First-principles data

Crystal & Space group & Case & Functional & Result \\
\hline
Ge6S5Se & P-3m1 & - & PBEsol & cell volume per atom 19.4 Å³ per atom \\
Al4NPAs2 & P-42m & +2% (001) biaxial strain & PBEsol & near-Fermi-level density of states (DOS, window half-width ≈ 0.2 eV) 0.039 states/eV per atom; energy relative to the unstrained structure 6.082 meV atom⁻¹; average in-plane stress (tensile positive) 2.587 GPa \\